{"compound": "the aqueous cleavage of the Ge-O bond of Ge(OH)3-OSiH3 (a cluster model of SiGe's oxide) by NH2OH (by its O)", "system": "3 further explicit waters, etchant at 1 mol/L, an alternative to the lowest path found, associative path", "method": "ωB97M-V/C-PCM//B3LYP-D4", "remark": "this method missed its lab check", "Gibbs energy of activation at 25 °C taken as the largest increase from the reactants or any preceding minimum [kJ mol⁻¹]": 60.5}
{"compound": "gas-phase dissociation GaMe3(PH3) → GaMe3 + PH3", "method": "PBE0-D3(BJ)//ωB97X-D3(BJ)", "remark": "not checked against measurements", "energy required to break the bond at T = 0 K [eV]": 0.33}
{"compound": "an isolated pair of neutral Li and N atoms", "system": "lowest electronic state found, relative to the separate atoms", "method": "scalar-relativistic Hartree-Fock", "remark": "not checked against measurements", "interatomic potential energy U(r) at r = 0.05 Å [eV]": 4507.0, "interatomic potential energy U(r) at r = 0.07 Å [eV]": 2909.7, "interatomic potential energy U(r) at r = 0.1 Å [eV]": 1777.3, "interatomic potential energy U(r) at r = 0.125 Å [eV]": 1279.1, "interatomic potential energy U(r) at r = 0.15 Å [eV]": 960.4, "interatomic potential energy U(r) at r = 0.2 Å [eV]": 581.4}
{"compound": "the gas-phase reaction Al(N(CH3)2)Cl2 → Al(N(CH3)2)Cl + Cl", "method": "CCSD(T)//PBE0-D3(BJ)", "remark": "not checked against measurements", "enthalpy change for the reaction at 298 K [kJ mol⁻¹]": 492.0}
{"compound": "amorphous InGaZnO4 of low density (5.24 g/cm³)", "system": "Ga atom (bonded to 4 O; 3.08 Å from the defect) at interstitial H (charge -1; as H on metal; nearest metals Zn at 1.6 Å, In at 2.0 Å, Ga at 2.9 Å, Ga at 3.1 Å and In at 3.3 Å)", "method": "HSE06 on r²SCAN geometries", "remark": "such values missed their lab check; a learned potential made the glass; usually not the lowest form at this charge", "⁷¹Ga quadrupole coupling constant (C_Q) [MHz]": 13.6}
{"compound": "polar orthorhombic (Pca21) HfO2 with In on 3.12% of the cation sites and Nb on 3.12% of the cation sites", "system": "stress-free, one quasi-random Hf30InNbO64 cell, single domain, axis 1 the long one and 3 along the polarization as counted from fluorite", "method": "hybrid DFT (HSE06)", "remark": "not checked against measurements", "elastic stiffness coefficient c11 (Voigt notation) [GPa]": 360, "elastic stiffness coefficient c22 (Voigt notation) [GPa]": 417, "elastic stiffness coefficient c33 (Voigt notation) [GPa]": 409, "elastic stiffness coefficient c23 (Voigt notation) [GPa]": 132, "elastic stiffness coefficient c13 (Voigt notation) [GPa]": 100, "elastic stiffness coefficient c12 (Voigt notation) [GPa]": 137}
{"compound": "Ga dangling bond (backed by three As) with added H near the interface of HfO2 on GaAs(110)", "system": "0.9 Å inside GaAs from its lower (110) interface with HfO₂ (interface 2)", "method": "hybrid DFT (HSE06)", "remark": "one site in one model; shallow levels aren't counted; a lower structure may be missing", "stable charge state for E_F from E_V to E_C in GaAs [e]": 0.00}
{"compound": "single Cl atom on free-standing nanoporous graphene (one hexagon of six C atoms removed, 6 pore-edge atoms substituted by N)", "method": "transition-state theory on RPBE-D3(0) on r²SCAN+rVV10 geometries", "remark": "not checked against measurements; rough, by a factor of ten or more; no tunnelling", "log_10[k(25 °C)/s⁻¹] for crossing the sheet-penetration barrier from the site where it lands": 0.1, "log_10[k(400 °C)/s⁻¹] for crossing the sheet-penetration barrier from the site where it lands": 6.7}
{"compound": "gas-phase dissociative electron attachment e⁻ + MnMe2 → MnMe + CH3⁻", "method": "PBE0-D3(BJ)//ωB97X-D3(BJ)", "remark": "not checked against measurements; a ground state's spin is unsure", "thermochemical reaction threshold ΔE(0 K) [eV]": 2.76}
{"compound": "isolated Na⁰–Zr⁰ atom pair", "system": "lowest electronic state found, relative to the separated-atom limit", "method": "scalar-relativistic ωB97M-V", "remark": "not checked against measurements", "interatomic potential energy U(r) at r = 1.1 Å [eV]": 57.28, "interatomic potential energy U(r) at r = 1.2 Å [eV]": 39.69, "interatomic potential energy U(r) at r = 1.3 Å [eV]": 27.19, "interatomic potential energy U(r) at r = 1.4 Å [eV]": 18.60, "interatomic potential energy U(r) at r = 1.5 Å [eV]": 12.62, "interatomic potential energy U(r) at r = 1.6 Å [eV]": 8.637}
{"compound": "O-site N dopant in amorphous InGaZnO (In/Ga/Zn = 2/3/1)", "system": "O site, d(Ga–O) = 1.83, 1.87 Å and d(In–O) = 2.16 Å in the defect-free cell", "method": "DFT (r2SCAN)", "remark": "a learned potential made the glass; not checked against measurements, and a related check on crystals missed; one site in one model", "reaction energy E_r for occupying the vacant O site from ½N₂ (charge state going from 0 to -1, electron chemical potential at the CBM, negative if downhill) [eV]": -0.16, "reaction energy E_r for occupying the vacant O site from ½N₂ (charge state going from +2 to -1, electron chemical potential at the CBM, negative if downhill) [eV]": 0.11}
{"compound": "PtSi", "space_group": "Pnma", "system": "free-standing 0.44 nm diameter [001] nanowire, 6 atoms per repeat, as Pt3Si3", "method": "RPBE on rescaled r²SCAN geometries", "remark": "partly reconstructed from the ideal cut", "broadened density of states at the Fermi level (E_F in the band gap) [states/(eV atom)]": 0.0006}
{"compound": "single aluminum solute atom on a substitutional site 0.7 Å below the (111) surface of molybdenum", "method": "rev-vdW-DF2", "remark": "this method missed its lab check on pure metals", "substitutional formation energy E_form (Al supplied by solid aluminum, Mo removed to solid molybdenum) [eV]": -0.71, "E_seg (vs. equivalent site 5.2 Å deep, negative when this site is preferred) [eV]": -0.63}
{"compound": "gaseous IrMeCl", "system": "name: chloro(methyl)iridium", "method": "PBE0-D3(BJ)//ωB97X-D3(BJ)", "remark": "a ground state's spin is unsure", "electronic spin-state splitting E_quartet − E_doublet [eV]": 0.12}
{"compound": "gaseous Ti(C5Me5)(OMe)", "system": "name: methoxo(pentamethylcyclopentadienyl)titanium", "method": "binary-encounter-Bethe (BEB) theory on Hartree-Fock orbitals with an ωB97M-V threshold", "remark": "not checked against measurements; Hartree-Fock's electronic state may differ from DFT's", "peak electron-impact TICS [Å²]": 32.0, "electron energy at the ionization cross section maximum [eV]": 76}
{"compound": "Si(110) surface covered with SiO₂", "system": "Si dangling bond (backed by three Si, a centre of the Pb family) near the interface, 0.7 Å into the Si from interface 2, total charge 0, reaction: Si• + HF → Si-F + H", "method": "r²SCAN + transition-state theory with a kT/h prefactor", "remark": "one path at one site in one model; the released atom ends up bonded, not free; an end point may not be fully relaxed; more than one step, with one saddle converged; not checked against measurements", "log10(k_rev/s⁻¹) with zero-point energy correction at 125 °C": 1.1, "log10(k_rev/s⁻¹) with zero-point energy correction at 400 °C": 6.2}
{"compound": "zinc-blende AlP", "space_group": "F-43m", "system": "Sb on P's site, neutral", "method": "hybrid DFT (HSE06)", "separation between the antimony atom and each of its 4 nearest aluminum atoms [Å]": 2.56, "spring constant along the Sb–Al axis for each of the 4 nearest Al atoms [eV/Å²]": 7.4}
{"compound": "AlMe2Cl adsorbate on pristine RuAl(110)", "system": "molecular adsorption, coverage 1.00 nm⁻²", "method": "rev-vdW-DF2", "remark": "at best metastable, as a reacted form is lower in r2SCAN+rVV10", "shortest interfacial Al-Ru bond, adsorbate Al to substrate Ru [Å]": 2.51}
{"compound": "B at the (11-22)[1-100] symmetric tilt grain boundary in hcp Ru", "system": "one solute atom per 0.95 nm²", "method": "RPBE", "remark": "only its sign in r2SCAN was checked against measurements", "solute-induced change in the work of separation per solute atom in the Rice-Wang model, lowest-energy site on either fracture surface (negative = embrittling) [eV]": -0.29}
{"compound": "SnCl₄ adsorbed on α-cristobalite SiO₂(101) with 2.4 –OSi(CH3)3 and 2.4 –OH per nm²", "system": "molecular adsorption, coverage 0.61 nm⁻²", "method": "r²SCAN+rVV10", "remark": "distant slab atoms move, so it may depend on the cell's size; one of several forms of this termination", "shortest interfacial Sn-O bond, adsorbate Sn to substrate O [Å]": 2.40, "O-H(surf)···Cl hydrogen bond length (shortest, H···Cl) [Å]": 2.50, "largest Δr(Sn–Cl) upon adsorption [Å]": 0.043}
{"compound": "a-Y₂O₃ film on a-SiO₂", "system": "the stack's interface 2", "method": "DFT (r2SCAN)", "remark": "one small model of the interface; the same calculation in HSE06 missed its lab check", "valence band maximum of amorphous Y₂O₃ relative to that of amorphous SiO₂ [eV]": 1.75, "conduction band minimum of amorphous SiO₂ relative to the conduction band minimum of amorphous Y₂O₃ [eV]": 0.42}
{"compound": "GaF₃(011̄2) at its fivefold site", "system": "vacancy left by removing a top Ga atom (originally bonded to 5 F) and 3 F, periodic surface cell, 2.01 nm² in area", "method": "ωB97M-V//r²SCAN+rVV10", "remark": "not checked against measurements", "change in energy once the other metal atoms can change sites [eV]": -0.34}
{"compound": "isolated Be⁰–Pd⁰ atom pair", "system": "beryllium projectile, palladium target at rest, energies in the laboratory system, classical scattering by the repulsive branch of the lowest state identified", "method": "scalar-relativistic r²SCAN", "remark": "not checked against measurements", "nuclear stopping cross section per target atom at a projectile energy of 108 eV [eV Å²]": 34.2, "nuclear stopping cross section per target atom at a projectile energy of 325 eV [eV Å²]": 57.2, "nuclear stopping cross section per target atom at a projectile energy of 1085 eV [eV Å²]": 85.0, "nuclear stopping cross section per target atom at a projectile energy of 3254 eV [eV Å²]": 108}
{"compound": "WSi2", "space_group": "I4/mmm", "system": "La migration by the vacancy mechanism, on Si's site, paired with a vacancy of Si", "method": "DFT (r2SCAN)", "remark": "not checked against measurements; an upper bound; activation energies built on it missed their lab check", "E_m in the (001) plane [eV]": 2.15, "E_m (3D), upper bound [eV]": 3.29}